{"compound": "SrAgCd", "space_group": "Imm2, No. 44", "method": "GGA-PBEsol", "resistivity of a square wire of width 8 nm at 300 K [uOhm cm]": 24.0}
{"compound": "BaLaOs2N4", "space_group": "P4/mmm, No. 123", "method": "GGA-PBEsol", "resistivity of a square wire of width 8 nm at 300 K [uOhm cm]": 9.3}
{"compound": "B2 ZrRu", "space_group": "Pm-3m", "method": "GGA-PBEsol", "resistivity of a square wire of width 8 nm at 300 K [uOhm cm]": 28.8}
{"compound": "YCuIn", "space_group": "P-62m, No. 189", "method": "GGA-PBEsol", "resistivity of a square wire of width 8 nm at 300 K [uOhm cm]": 17.7}
{"compound": "D022 titanium trialuminide", "method": "GGA-PBEsol", "resistivity of a square wire of width 8 nm at 300 K [uOhm cm]": 27.4}
{"compound": "TiTaOs2", "space_group": "Fm-3m, No. 225", "method": "GGA-PBEsol", "resistivity of a square wire of width 8 nm at 300 K [uOhm cm]": 57.0}
{"compound": "Li2ZnGa", "space_group": "F-43m", "method": "GGA-PBEsol", "resistivity of a square wire of width 8 nm at 300 K [uOhm cm]": 18.6}
{"compound": "CaNbN2", "space_group": "R-3m, No. 166", "method": "GGA-PBEsol", "resistivity of a square wire of width 8 nm at 300 K [uOhm cm]": 67.5}
{"compound": "NiIrZn2", "space_group": "Fm-3m, No. 225", "method": "GGA-PBEsol", "resistivity of a square wire of width 8 nm at 300 K [uOhm cm]": 21.5}
{"compound": "molybdenum diphosphide", "space_group": "C2/m, No. 12", "method": "GGA-PBEsol", "resistivity of a square wire of width 8 nm at 300 K [uOhm cm]": 41.1}
{"compound": "Na3BaSrN", "space_group": "P3m1, No. 156", "method": "GGA-PBEsol", "resistivity of a square wire of width 8 nm at 300 K [uOhm cm]": 23.3}
{"compound": "LaRuGeH", "space_group": "P4/nmm, No. 129", "method": "GGA-PBEsol", "resistivity of a square wire of width 8 nm at 300 K [uOhm cm]": 74.6}
{"compound": "LaNi2Rh2Si", "space_group": "Cmmm, No. 65", "method": "GGA-PBEsol", "resistivity of a square wire of width 8 nm at 300 K [uOhm cm]": 23.1}
{"compound": "ZrBeSi", "space_group": "P-6m2, No. 187", "method": "GGA-PBEsol", "resistivity of a square wire of width 8 nm at 300 K [uOhm cm]": 51.4}
{"compound": "HfZrS", "space_group": "P-6m2, No. 187", "method": "GGA-PBEsol", "resistivity of a square wire of width 8 nm at 300 K [uOhm cm]": 53.3}
{"compound": "Os2TiAl", "space_group": "Fm-3m, No. 225", "method": "GGA-PBEsol", "resistivity of a square wire of width 8 nm at 300 K [uOhm cm]": 27.0}
{"compound": "KIn4", "space_group": "I4/mmm, No. 139", "method": "GGA-PBEsol", "resistivity of a square wire of width 8 nm at 300 K [uOhm cm]": 35.5}
{"compound": "NaAu4Zn2", "space_group": "I4/mmm, No. 139", "method": "GGA-PBEsol", "resistivity of a square wire of width 8 nm at 300 K [uOhm cm]": 21.3}
{"compound": "Zn2AlSiP4", "space_group": "I-42m, No. 121", "method": "GGA-PBEsol", "resistivity of a square wire of width 8 nm at 300 K [uOhm cm]": 59.9}
{"compound": "Sc2AsSe", "space_group": "R-3m", "method": "GGA-PBEsol", "resistivity of a square wire of width 8 nm at 300 K [uOhm cm]": 35.2}
{"compound": "LaNiCuGe2", "space_group": "I-4m2, No. 119", "method": "GGA-PBEsol", "resistivity of a square wire of width 8 nm at 300 K [uOhm cm]": 19.7}
{"compound": "CaGaN", "space_group": "P4/nmm, No. 129", "method": "GGA-PBEsol", "resistivity of a square wire of width 8 nm at 300 K [uOhm cm]": 21.7}
{"compound": "ScRh2In", "space_group": "P4/mmm, No. 123", "method": "GGA-PBEsol", "resistivity of a square wire of width 8 nm at 300 K [uOhm cm]": 23.2}
{"compound": "IrCuB", "space_group": "Fdd2, No. 43", "method": "GGA-PBEsol", "resistivity of a square wire of width 8 nm at 300 K [uOhm cm]": 79.8}